Computed values

We ran PBE0-D3(BJ)//ωB97X-D3(BJ) on the GeH2⁺ (weakly bound adduct) + Cl + 2e⁻ channel in electron-impact ionization of gas-phase GeH2Cl (remark: not checked against measurements) and found that its 0 K thermochemical threshold energy is 11.94 eV. We ran r²SCAN-D4//ωB97X-D3(BJ) on the gas-phase dissociative ionization e⁻ + TiCl2(NEtMe) → TiCl(NEtMe) + Cl⁺ + 2 e⁻ (remark: not checked against measurements) and found that its 0 K thermochemical threshold energy is 18.00 eV. We ran PBE0-D3(BJ)//ωB97X-D3(BJ) on the electron-induced dipolar dissociation of gaseous POCl into Cl⁻ and PO⁺ (remark: not checked against measurements) and found that its 0 K thermochemical threshold energy is 8.88 eV. When the gas-phase dissociative electron attachment e⁻ + SnMe2(NH2) → SnMe(NH2) + CH3⁻ is calculated with B2GP-PLYP-D3(BJ)//ωB97X-D3(BJ) (remark: not checked against measurements), the 0 K thermochemical threshold energy is 1.18 eV.